Simulation summary

Co3Si (P6_3/mmc), vanadium-on-Co substitution, sublattice concentration 1/18 | HSE06 | density of states within about 0.4 eV of the Fermi energy 0.464 states/eV per atom
Mg4PdAl, slab model of the (100) surface, roughly 10 Å in thickness, outermost Mg sites occupied by In | r²SCAN | electron work function 4.10 eV
hexagonal MgB2 (10-11), 10.6 Å thick | HSE06 | electron work function 3.42 eV
Ca5MgGa2 (Fmmm), neutral Ga vacancy, 32 atoms per supercell | r²SCAN | density of states within about 0.4 eV of the Fermi energy 0.826 states/eV per atom
FePtCo2Mn8 (Pm) | GGA-PBEsol (remark: doubtful) | calculated density 10.13 g/cm3 | average nearest-neighbor distance 2.431 angstrom | cell length a 4.327 angstrom | lattice parameter b 5.012 angstrom | lattice parameter c 6.110 angstrom | β (conventional cell) 90.54 degrees
ordered AlP0.5As0.5 (11-20) (R-3m), 3.6 Å thick | r2SCAN+D4 | specific surface energy 0.64 J m-2
Zn2ZrTi2SnO10 (Cm) | GGA-PBEsol (remark: doubtful) | electron effective mass 3.85 mₑ
PbN3Br (Pnma) | HSE06 | atomic volume 20.2 Å³/atom